Task: estimate the RPBE-D3//r²SCAN+rVV10 result for SiH(NMe2)3 adsorbed on bare β-Ga2O3(010) (molecular adsorbate, areal density 0.73 nm⁻²) (remark: not checked against measurements; the surface is metastable, as it has a lower form; at best metastable, as a reacted form is lower in r2SCAN+rVV10).
Answer: electronic adsorption energy ΔE_ads, exothermic negative -2.54 eV

Q: What does r²SCAN+rVV10 give for GaCl adsorbed on hydroxylated α-cristobalite SiO₂(101) with 4.9 single Si–OH groups per nm² (molecular adsorbate, areal density 0.61 nm⁻²) (remark: this method missed its lab check)?
A: The electronic adsorption energy ΔE_ads, exothermic negative is -0.70 eV.

Q: What does RPBE-D3//r²SCAN+rVV10 give for RuCpEt(CO)2 adsorbed on amorphous Si3N4 with 4.3 NH2 and 4.3 NH per nm² (coverage 0.86 per nm², intact) (remark: not checked against measurements; one small patch, and a learned potential made the glass; the surface is metastable, as it has a lower form; at best metastable, as a reacted form is lower in r2SCAN+rVV10)?
A: The electronic adsorption energy ΔE_ads, exothermic negative is -0.81 eV.

Task: estimate the rev-vdW-DF2 result for SiMe2Cl2 adsorbed on bare Rh(111) (molecular adsorbate, areal density 1.01 nm⁻²) (remark: the same calculation in r2SCAN+rVV10 missed its lab check; at best metastable, as a reacted form is lower in r2SCAN+rVV10).
Answer: electronic adsorption energy ΔE_ads, exothermic negative -0.66 eV

Task: estimate the RPBE//rev-vdW-DF2 result for atomic Cl adsorbed on Al/Sc-terminated Al3Sc(111) precovered with 13.8 Al per nm² (1.16 nm² cell) (remark: the same calculation in rev-vdW-DF2 missed its lab check on clean surfaces).
Answer: adsorbate binding energy (negative = attractive) -3.22 eV and change in adsorption energy relative to the clean surface (positive = weaker binding) 0.30 eV

Q: What does r²SCAN+rVV10 give for MoF6 adsorbed on bare β-Mo2N(001) (coverage 0.69 per nm², intact) (remark: this method missed its lab check; partly dissociated, with a bond stretched by over 18%; the surface is metastable, as it has a lower form)?
A: The electronic adsorption energy ΔE_ads, exothermic negative is -4.58 eV.

Task: estimate the RPBE-D3//r²SCAN+rVV10 result for aniline adsorbed on bare Si(100), with buckled dimers (p(2×2)) (molecular adsorbate, areal density 0.85 nm⁻²) (remark: the same calculation in r2SCAN+rVV10 missed its lab check).
Answer: electronic adsorption energy ΔE_ads, exothermic negative -1.44 eV

Q: What does rev-vdW-DF2//r²SCAN+rVV10 give for SiHMe3 adsorbed on hydroxylated monoclinic HfO2(-111), with 2.3 terminal OH, 2.3 bridging OH and 2.3 H2O per nm² (molecular adsorbate, areal density 0.76 nm⁻²) (remark: not checked against measurements)?
A: The electronic adsorption energy ΔE_ads, exothermic negative is -0.56 eV.

Task: estimate the RPBE result for CH₂ on unpassivated C54-TiSi₂(001) (molecular adsorbate, areal density 0.64 nm⁻²) (remark: not checked against measurements; the thin slab distorts; the surface is metastable, as it has a lower form).
Answer: electronic adsorption energy ΔE_ads, exothermic negative -4.08 eV

Q: What does RPA@PBEsol//r²SCAN+rVV10 give for SiMe3Cl adsorbed on a free monolayer of MoS2 (molecular adsorbate, areal density 0.72 nm⁻²) (remark: not checked against measurements)?
A: The electronic adsorption energy ΔE_ads, exothermic negative is -0.30 eV.

Task: estimate the HSE06-D3//r²SCAN+rVV10 result for BF₃ adsorbed on the clean MgO(100) surface (molecular adsorbate, areal density 0.71 nm⁻²) (remark: not checked against measurements).
Answer: electronic adsorption energy ΔE_ads, exothermic negative -2.29 eV

Task: estimate the ωB97M-V//r²SCAN+rVV10 result for BH3 adsorbed on amorphous Al2O3 with 7.2 OH per nm² (coverage 0.90 per nm², intact) (remark: not checked against measurements; one small patch, and a learned potential made the glass; counts from the monomer, though the vapour can be largely dimers; the surface is metastable, as it has a lower form; a bond of the surface opens).
Answer: electronic adsorption energy ΔE_ads, exothermic negative -1.70 eV

Q: What does ωB97M-V//r²SCAN+rVV10 give for Co(CO)₃(NO) adsorbate on a hydroxylated TiO₂(001) anatase surface with a terminal OH coverage of 4.7 per nm² (molecular adsorbate, areal density 0.78 nm⁻²) (remark: not checked against measurements; the real surface's reconstruction is left out)?
A: The electronic adsorption energy ΔE_ads, exothermic negative is -0.59 eV.

Q: What does rev-vdW-DF2//r²SCAN+rVV10 give for BCl₃* on bixbyite In₂O₃(111) fluorinated with 3.4 bridging F per nm² (molecular adsorbate, areal density 0.56 nm⁻²) (remark: not checked against measurements)?
A: The electronic adsorption energy ΔE_ads, exothermic negative is -1.81 eV.

Q: What does optB88-vdW//rev-vdW-DF2 give for adsorbed SiH₄ on the Ni/Si-terminated (111) surface of NiSi at a cyclopentadienyl precoverage of 1.9 nm⁻² (simulation cell of 1.54 nm² in the surface plane) (remark: the same calculation in rev-vdW-DF2 missed its lab check on clean surfaces)?
A: The adsorbate binding energy (negative = attractive) is -0.39 eV.

Q: What does RPBE//rev-vdW-DF2 give for SiCl₃F on δ-Ni₂Si(100), Ni-terminated, in the b < a < c axis setting (remark: the same calculation in rev-vdW-DF2 missed its lab check)?
A: The adsorbate binding energy (negative = attractive) is 0.12 eV and the reaction energy of formation from gaseous HF, SiH₄, HCl and H₂ is -3.09 eV.